First-principles data

monoclinic HfO2 (space group P21/c), interstitial Ru, net spin 1 μB at charge +3 and 2 μB at charge +2 | DD-r²SCAN (remark: a lower electronic state was found; the spin is unsure; such values missed their lab check) | vertical emission energy if radiative (electron capture at charge +3): 2.19 eV | vertical photoionization energy (electron release from charge +2): 5.78 eV
α-quartz silicon dioxide, As dopant on an O site (As(O)), total spin moment of 1 μB in the +2 charge state and 0 μB in the +1 charge state, with a metastable structure in the +2 charge state | r2SCAN meta-GGA (remark: the spin is unsure; a lower state was found; such energies were too low in their lab check) | vertical emission energy if radiative (electron capture at charge +2): 4.83 eV | vertical photoionization energy (hole release from charge +2): 1.78 eV
beta-silicon nitride (space group #176), antisite N on the Si sublattice (N(Si)), spin magnetic moments of 1 and 0 μB in charge states +2 and +1, respectively | HISS (remark: a lower electronic state was found; such values missed their lab check) | vertical emission energy if radiative (electron capture at charge +2): 4.23 eV | vertical photoionization energy (hole release from charge +2): 2.39 eV